DFT results

r2SCAN molecular dynamics gives one impact of a neutral 35 eV Ar atom on bare TiN(100) surface (0° (normal) incidence, 1.08 Å from N at the surface top and 1.12 Å from Ti 0.2 Å below the top, 0 K, depth below the topmost host atom, negative for positions above it) (remark: one trajectory, not a mean) a potential energy gained by the system at time 1 fs of -0.03 eV, a potential energy gained by the system at time 6 fs of -0.03 eV, a potential energy gained by the system at time 11 fs of 0.18 eV, a potential energy gained by the system at time 16 fs of 1.72 eV, a potential energy gained by the system at time 21.4 fs of 8.58 eV and a potential energy gained by the system at time 26.6 fs of 17.97 eV.